First-principles data

compound	symmetry	system	functional	volume [Å³ per atom]
La2AuZnSiGe	P-6m2	1 + 1 superlattice	r²SCAN	23.4
HfZrTi2Ir2	Pmma	2 + 2 superlattice	GAM	17.5